According to HSE06 hybrid DFT, Y replacing Al adjacent to Ca replacing Al in aluminium nitride (charge +1, spin 1, about Cs symmetry, nucleus: N with 4 Al at 1.86 to 1.90 Å, 2.79 Å from the atom with the most spin, mean of 2 alike) (remark: the sign means little, as η is near 1) has an e²Qq/h (¹⁴N) of 0.14 MHz and a quadrupolar asymmetry parameter ηQ of 0.92.
According to PBEsol on HSE06 geometries, B on N's site next to N on B's site in h-BN (space group P63/mmc) (at the measured lattice, charge +1, spin 1/2, about Cs symmetry, nucleus: N with 1 N at 1.34 Å and 2 B at 1.45 to 1.54 Å, with the most spin) (remark: the sign means little, as η is near 1) has an e²Qq/h (¹⁴N) of 3.10 MHz.
At the r²SCAN on HSE06 geometries level, interstitial Rh in beta-trisilicon tetranitride (space group P6_3/m) (charge +2, spin 1/2, about Ci symmetry, nucleus: N with 3 Si at 1.78 to 1.80 Å and 1 Rh at 2.29 Å, 2.29 Å from the atom with the most spin, mean of 2 alike, the lower in isotropic coupling's size of 2 such) (remark: the sign means little, as η is near 1) shows an e²Qq/h (¹⁴N) of -0.69 MHz.
At the r²SCAN on HSE06 geometries level, Li replacing Ga adjacent to As replacing N in gallium(III) nitride (charge -1, spin 1/2, about C3v symmetry, nucleus: N with 4 Ga at 1.94 to 1.96 Å, 3.46 Å from the atom with the most spin, mean of 3 alike) shows an e²Qq/h (¹⁴N) of 0.30 MHz and a N↑ − N↓ in the atom's Voronoi cell of 0.035 electrons.